Calculated properties

scandium orthoniobate [Cmmm] (+2.25% shear strain between [001] and [100]) was studied in r²SCAN, where its harmonic mean of the directional hole effective masses equals 2.177 m₀.
Within r²SCAN, Al$_4$NPAs$_2$ [Cm] is found to have a harmonic mean of the directional hole effective masses of 0.374 m₀.
Within PBEsol, potassium hexafluoroarsenate(V) [R$\bar{3}$] (remark: doubtful) is found to have a harmonic mean of the directional hole effective masses of 6.144 m₀.
ilmenite-type MnGeO3 [R-3] was studied in PBEsol (remark: doubtful), where its harmonic mean of the directional hole effective masses equals 2.375 m₀.
BaPbZr2O6 [Pmm2] was studied in PBEsol (remark: doubtful), where its harmonic mean of the directional hole effective masses equals 1.717 m₀.
La$_2$AlTaO$_7$ [Cmmm] was studied in RPBE (remark: doubtful), where its harmonic mean of the directional hole effective masses equals 1.504 m₀.
When unstrained SiC (α, P63mc) is measured, the hole mass is 1 m_e (weighted average). Within GFN1-xTB (tight binding), 15R-carborundum [R3m] (+2.4% biaxial strain in the (0001) plane, other dimensions held) is found to have a harmonic mean of the directional hole effective masses of 0.765 m₀, a strain energy per atom of 20.14 meV per atom and a direction-averaged in-plane stress σ$_{ip}$ (positive for tension) of 11.31 GPa.
Within PBE+D3(BJ), ordered Ga$_{0.75}$Al$_{0.25}$P [Pmm2] (-1% uniaxial strain along [001]) is found to have a harmonic mean of the directional hole effective masses of 0.254 m₀, a strain energy per atom of 0.584 meV per atom and a σ$_{uniaxial}$ (tensile > 0) of -0.876 GPa.
cubic Cs3Sb [Fm-3m] (+2.4% uniaxial strain along [110]) was studied in RPBE, where its harmonic mean of the directional hole effective masses equals 0.711 m₀.
ordered SnS$_{0.25}$Se$_{1.75}$ [C2] (on the lattice of Ge4SSe7) was studied in LDA, where its harmonic mean of the directional hole effective masses equals 0.237 m₀.
A two-dimensional crystal of Sn$_3$ZnO$_4$ (+3% biaxial strain in its plane) was studied in PBE, where its harmonic mean of the directional hole effective masses equals 3.090 m₀.
Al$_2$NP [P$\bar{6}$m2] was studied in PBE, where its harmonic mean of the directional hole effective masses equals 1.197 m₀.